When 2H-CuYO2 (P6_3/mmc, hexagonal) is calculated with r²SCAN, the (∂Eg/∂T)_V at T ≈ 300 K (fixed cell, r²SCAN phonons) is -0.645 meV/K.
We ran r²SCAN on B3 beryllium telluride and found that its (∂Eg/∂T)_V at T ≈ 300 K (fixed cell, r²SCAN phonons) is -0.298 meV/K.